Computed values

[MACE-MPA-0 (machine-learned potential)] Ta2Ni3Al in P63/mmc, (10-10) surface, 12.6 Å film: surface energy γ = 2.57 J m⁻²
[r²SCAN+rVV10] CoZrC in No. 189, (10-10)-oriented surface, 10.3 Å film: surface energy γ = 2.62 J m⁻²
[vdW-DF3-opt1] TaPtZn2 in P4mm, (110) surface, 4.0 Å film (remark: doubtful: it includes the strain energy of another functional's geometry): surface energy γ = 1.92 J m⁻²
[DFT-HSE06] CuRu4Ti5 in No. 83, (110)-oriented surface, 14.4 Å film (remark: doubtful: it includes the strain energy of another functional's geometry): surface energy γ = 3.01 J m⁻²
[PBEsol+D3(BJ)] Zn3BeSeTe3 in No. 8, (010)-oriented surface, 10.3 Å film (remark: doubtful: it includes the strain energy of another functional's geometry): surface energy γ = 0.63 J m⁻²
[SevenNet-0 (machine-learned potential)] Sr2O5I in No. 5, (100)-oriented surface, 4.5 Å film: surface energy γ = 0.94 J m⁻²
[HSE12] BaNi2Si in P63/mmc, (11-20) surface, 10.0 Å film (remark: doubtful: it includes the strain energy of another functional's geometry): surface energy γ = 1.00 J m⁻²
[DFT (LDA)] BiSn4Te5 in No. 87, (110)-oriented surface, 14.1 Å film (remark: doubtful: it includes the strain energy of another functional's geometry): surface energy γ = 0.42 J m⁻²
[WC] C3A in No. 139, (101)-oriented surface, 3.6 Å film (remark: doubtful: it includes the strain energy of another functional's geometry): surface energy γ = 1.12 J m⁻²
[HSE12s] NiPtFe4 in No. 47, (110)-oriented surface, 8.3 Å film (remark: doubtful: it includes the strain energy of another functional's geometry): surface energy γ = 1.53 J m⁻²
[optB88-vdW] CuScCaSe3 in No. 11, (001)-oriented surface, 16.9 Å film (remark: doubtful: it includes the strain energy of another functional's geometry): surface energy γ = 0.54 J m⁻²
[DFT (LDA)] GaScMg in No. 189, (10-10)-oriented surface, 6.0 Å film (remark: doubtful: it includes the strain energy of another functional's geometry): surface energy γ = 1.47 J m⁻²
[WC] PtIrTiMg in No. 119, (100)-oriented surface, 10.3 Å film (remark: doubtful: it includes the strain energy of another functional's geometry): surface energy γ = 2.11 J m⁻²
[DFT-HSE06] cobalt monogermanide in No. 62, (100)-oriented surface, 5.4 Å film (remark: doubtful: it includes the strain energy of another functional's geometry): surface energy γ = 0.80 J m⁻²
[rev-vdW-DF2] InIr2Hf in No. 139, (100)-oriented surface, 8.6 Å film (remark: doubtful: it includes the strain energy of another functional's geometry): surface energy γ = 2.18 J m⁻²
[optPBE-vdW] W5As4 in I4/m, (110) surface, 13.6 Å film (remark: doubtful: it includes the strain energy of another functional's geometry): surface energy γ = 1.08 J m⁻²
[MACE-MPA-0 (machine-learned potential)] AlPdMg4 in No. 97, (100)-oriented surface, 16.8 Å film: surface energy γ = 0.86 J m⁻²
[DFT-PBEsol] NbCoGe2 in No. 129, (100)-oriented surface, 12.9 Å film: surface energy γ = 2.05 J m⁻²
[r²SCAN+SOC] Al2YbGe2 in No. 164, (0001)-oriented surface, 6.7 Å film: surface energy γ = 0.92 J m⁻²
[HISS] HgRbF2Br in No. 11, (110)-oriented surface, 15.6 Å film (remark: doubtful: it includes the strain energy of another functional's geometry): surface energy γ = 0.10 J m⁻²
[DFT-PBEsol] CuSnSbSe3 in P21/m, (100) surface, 8.1 Å film: surface energy γ = 0.29 J m⁻²
[DFT-HSE06] ScYTe in No. 129, (100)-oriented surface, 6.3 Å film (remark: doubtful: it includes the strain energy of another functional's geometry): surface energy γ = 0.88 J m⁻²
[DFT-r2SCAN] Pd6Sb2P in No. 189, (10-10)-oriented surface, 18.0 Å film: surface energy γ = 0.69 J m⁻²
[DFT-HSE06] Nb4RhPt3 in P4/mmm, (110) surface, 7.9 Å film (remark: doubtful: it includes the strain energy of another functional's geometry): surface energy γ = 2.71 J m⁻²
[EAM (force field)] D023 Ag3Mg in No. 139, (100)-oriented surface, 4.1 Å film: surface energy γ = 0.79 J m⁻²
[DFT-PBEsol] TiRh2Al3 in P4/mmm, (110) surface, 8.3 Å film: surface energy γ = 2.02 J m⁻²
[DFT-PBEsol] LiCsCl2 in No. 129, (100)-oriented surface, 12.1 Å film: surface energy γ = 0.21 J m⁻²
[DFT-HSE06] dicalcium nitride hydride in No. 166, (11-20)-oriented surface, 3.5 Å film: surface energy γ = 0.97 J m⁻²
[DFT-HSE06] AlGa2Sr2 in No. 12, (010)-oriented surface, 4.6 Å film (remark: doubtful: it includes the strain energy of another functional's geometry): surface energy γ = 0.68 J m⁻²
[DFT-HSE06] In in P63/m, (0001) surface, 9.8 Å film (remark: doubtful: it includes the strain energy of another functional's geometry): surface energy γ = 0.34 J m⁻²; vs measured: In (phase not stated): mean surface energy 0.674 J/m² (high temperature, printed temperature unit doubtful)
[DFT-HSE06] Nb3Ru in Cmcm, (110) surface, 10.4 Å film (remark: doubtful: it includes the strain energy of another functional's geometry): surface energy γ = 3.11 J m⁻²
[PET-OMat-S (machine-learned potential)] AgRbF2 in No. 166, (10-10)-oriented surface, 7.1 Å film: surface energy γ = 0.20 J m⁻²